With LAK on r²SCAN geometries, we obtain for an O atom (bonded to 3 In and 1 Zn; 2.98 Å from the defect) at an O vacancy holding two H (charge 0; as two H on metals; the missing O was bonded to 3 In; nearest metals In at 1.9 Å, In at 2.3 Å, In at 2.4 Å, Zn at 3.2 Å and Zn at 3.3 Å) in amorphous In-Zn-O with In:Zn = 1:1 (remark: such values missed their lab check; a learned potential made the glass; includes a lasting rearrangement of the glass) a ¹⁷O quadrupolar coupling constant C_Q of -2.32 MHz.

With r²SCAN+rVV10, we obtain for the band of the symmetric C-H stretch of CH3 bonded to C (2 modes per cell) at the reacting site after the step O-HfCl3* + iPrOH → O-HfCl2(OiPr)* + HCl (earlier: HfCl4 binds at O-H and loses Cl as HCl) on α-cristobalite SiO2(101) with a single-silanol density of 4.9 nm⁻² (1.6 nm² cell) (remark: the product may have lower forms) a mean length of the bonds involved in the stretch of 1.093 Å and a Cartesian harmonic force constant k coupling the two atoms along their bond of 29.9 eV/Å².

With DD-r²SCAN, we obtain for a S_O center in tetragonal rutile SnO2 (net spin 0 μB at charge +6 and 1 μB at charge +5, in a metastable form at charge +5) (remark: it has rearranged away from the named sites; one charge is never the lowest (negative U); the same atoms are lower as another defect; an unsure charge correction; such values missed their lab check) a Franck–Condon energy EFC in final charge state +6, from the ground-state geometry of initial charge state +5 of 2.93 eV.

Calculations on the reaction Rh(EtCp)(chd)* + H* → Rh(chd)* + EtCpH* on Rh(211) precovered with 11.2 H per nm² (1.78 nm² cell, EtCpH: 1-ethylcyclopentadiene, chd: 1,3-cyclohexadiene) with optB88-vdW//rev-vdW-DF2 (remark: the same calculation in rev-vdW-DF2 missed its lab check on clean surfaces' barriers; an earlier saddle may be higher) yield a ΔE‡ from the separately adsorbed reactants of 0.67 eV.

Calculations on the reaction H* + H* → H2(g) (recombinative desorption) at the two atoms of the upper terrace's last dimer (Si-H and Ge-H) on H/Si(001)-(2×1) with rebonded SB-type steps (4.73 nm² cell) with transition-state theory on HSE06-D3(BJ)//r²SCAN+rVV10 (remark: r2SCAN+rVV10 missed its lab check on barriers) yield a log10 of the rate coefficient for crossing the barrier, in s⁻¹, at 400 °C of -2.6, a log10 of the rate coefficient for crossing the barrier, in s⁻¹, at 600 °C of 1.1, a log10 of the rate coefficient for crossing the barrier, in s⁻¹, at 800 °C of 3.5 and a log10 of the rate coefficient for crossing the barrier, in s⁻¹, at 1000 °C of 5.1.

Calculations on perovskite BaZrO3 with 1 Zn for Zr and 2 La for Ba in 8 formula units (lowest arrangement found, stress-free, space group P1, pseudocubic axes a ≤ b ≤ c) with LDA (remark: not checked against measurements) yield a unit-cell dimension a of 4.095 Å, a unit cell parameter b of 4.110 Å, a c lattice parameter of 4.114 Å, a formula-unit volume of 69.24 Å³, a mean octahedron–anion–octahedron bond angle of 161.7 deg and a largest cell-angle deviation Δθ_max from 90° of 0.1 deg.

With DD-RSH-CAM, we obtain for a Rh_In center in InAl3As4 [P-43m] (an ordered alloy) a luminescence band width at 300 K for capture of an electron by the defect with charge 0 of 0.28 eV.

Calculations on the gas-phase reaction of Rh(hfac)(CO)2 with SiH2Cl2 to give RhH(SiHCl2)(hfac)(CO)2 (hfac: hexafluoroacetylacetonate) with ωB97M-V//ωB97X-D3(BJ) yield an Eckart tunneling coefficient of the highest-lying transition state at 100 °C of 1, an Eckart tunneling coefficient of the highest-lying transition state at 200 °C of 1, an Eckart tunneling coefficient of the highest-lying transition state at 300 °C of 1 and an Eckart tunneling coefficient of the highest-lying transition state at 400 °C of 1.

Calculations on the (Va_C–Ge_Si) defect complex in 4H-SiC (4H polytype, charge -2, on the C site with 4 Si at 1.89 Å and the Si site with 4 C at 1.89 to 1.90 Å) with r2SCAN yield a net atomic charge from Bader analysis for one Si atom 3.2 Å from the center of the defect of 2.77 e, a net atomic charge from Bader analysis for one Si atom 3.3 Å from the center of the defect of 2.78 e, a net atomic charge from Bader analysis for one Si atom 3.7 Å from the center of the defect of 2.78 e, a net atomic charge from Bader analysis for one C atom 3.8 Å from the center of the defect of -2.71 e and a net atomic charge from Bader analysis for one C atom 3.9 Å from the center of the defect of -2.80 e.

Calculations on the (Zr_Al–Zr_Al) defect complex in sapphire (Al2O3) (charge +1, spin 1/2, about D3 symmetry, nucleus: Al with 6 O at 1.84 to 1.97 Å, 3.27 Å from the atom with the most spin, mean of 6 alike) with r²SCAN on HSE06 geometries (remark: the isotropic part lacks core polarization) yield a ²⁷Al isotropic hyperfine coupling constant of 0.68 MHz and a ²⁷Al dipolar hyperfine coupling b (A∥ = a_iso + 2b) of 0.30 MHz.

With r²SCAN+rVV10, we obtain for the etch step (*Ge)(*GeH)2Ge• + CF4(g) → (*Ge)(*GeH)2GeF + CF3(g) (the dangling bond taking F from CF4) on (110) surface of germanium with every outermost atom terminated by a single hydrogen atom (1.36 nm² cell) (remark: its k-points omit Γ, so the gap may be too wide) a highest occupied orbital energy of the initial slab on the absolute vacuum scale of -4.88 eV, a slab LUMO energy vs. vacuum before the reaction step of -4.07 eV and a highest occupied orbital energy ε_HOMO of the slab relative to E_vac (post-step, any volatile product removed) of -5.18 eV.

Calculations on outward diffusion of H at the Si-terminated PtSi(011) surface (axes b < a < c, the most weakly bound atom of an adsorbed layer of 10.1 H atoms/nm² (8 per cell), with the others left on the surface, from its most stable site up to 2.37 Å deep to that on the surface, no tunneling) with RPBE + harmonic transition-state theory on rescaled rev-vdW-DF2 geometries and vibrations (remark: not checked against measurements) yield a common logarithm of the first-order rate constant (s⁻¹) at 200 °C of 9.8, a common logarithm of the first-order rate constant (s⁻¹) at 300 °C of 10.4 and a common logarithm of the first-order rate constant (s⁻¹) at 400 °C of 10.7.

With r²SCAN+rVV10//rev-vdW-DF2, we obtain for CH3OH* → CH2OH* + H* on Mo(110) precovered with 1.8 CH2CHCHCH2/nm² (1.12 nm² cell) (remark: the same calculation in rev-vdW-DF2 missed its lab check on clean surfaces' barriers; the layer has a lower arrangement that the search missed; any barrier to entering the layer is left out) an ETS relative to the gas-phase reactant of -0.05 eV.

With DD-PBE0 on HSE06 geometries, we obtain for the (Cl_O–C_O) defect complex in β-Ga2O3 (charge 0, spin 1/2, on the O site with 3 Ga at a mean 1.91 Å and the O site with 4 Ga at a mean 2.01 Å, about Cs symmetry, nucleus: Ga with 4 O at 1.95 to 2.14 Å, 1 C at 1.97 Å and 1 Cl at 2.48 Å, 1.97 Å from the atom with the most spin, mean of 2 alike) (remark: this charge is never the stable one) a CQ(⁶⁹Ga) of -53.1 MHz and a Voronoi spin population of the atom of 0.004 electrons.

With r2SCAN, we obtain for RuSi [Pm-3m] (under a constant hydrostatic tension of 2 GPa, in tension along [100], other stresses relaxed, stress and strain counted from the hydrostatic state) a transverse strain along [010] at 1% tensile strain of -0.2 %, a transverse strain along [010] at 2.5% tensile strain of -0.5 %, a transverse strain along [010] at 5% tensile strain of -1.0 % and a transverse strain along [010] at 7.5% tensile strain of -1.5 %.

With r2SCAN, we obtain for the (H_i–Be_C) defect complex in diamond (C) (charge 0, Cs symmetry, atom: the defect's H, with 1 C and 1 Be as neighbours) (remark: may depend on the cell's size and k-points) a highest local vibrational mode (LVM) frequency with only this atom allowed to move of 2832 1/cm, a ν̃_E (intermediate-stiffness axis, all other atoms fixed) of 2038 1/cm and an Einstein-oscillator wavenumber ν̃_E for one atom vibrating along its axis of smallest force constant in an otherwise rigid lattice of 867 1/cm.